First-principles data

formula	space group	case	method	remark	magnetic moment per atom [Bohr magnetons per atom]
silver chromium gallium fluoride (Ag2CrGaF8)	Cmmm	-	HISS	-	0.25
CoAuIn intermetallic	P3m1	(11-20) surface, 8.9 Å thick layer	vdW-DF-cx	-	0.48
vanadium aluminum oxide (VAlO3)	P21/m	(100) surface, 9.8 Å thick layer	r2SCAN+D3(BJ)	not the ground state	0.40
gadolinium scandium antimonide (GdScSb)	P4/nmm	(001) surface, 8.2 Å thick layer	DFT (PBEsol)	-	2.20